{"formula": "Hf4ZrTi3S16", "sg": "P-3m1", "xc": "DFT-LDA", "remark": "doubtful: it includes the strain energy of another functional's geometry", "ΔH_mix relative to HfZrS4 (P-3m1) and HfTiS4 (P-3m1) [meV atom⁻¹]": 1.807}